Calculated properties

Q: What does DFT (r2SCAN) give for TaSi2 in P6222 (C40 structure, in tension along [10-10], other stresses relaxed)?
A: The Ta-Si bond length (most elongated bond of this type) under a tensile strain of 12.5% is 3.265 Å, the Ta-Si bond length (most elongated bond of this type) under a tensile strain of 15% is 3.376 Å and the Ta-Si bond length (most elongated bond of this type) under a tensile strain of 17.5% is 3.499 Å.